Formula, System, Functional, Highest Hirshfeld spin population on one ethyl ligand, net Hirshfeld spin population at the Cl site
gaseous GaEt2Cl⁺, "doublet, cation of: chlorodiethylgallium", ωB97X-D3(BJ), 0.69, 0.04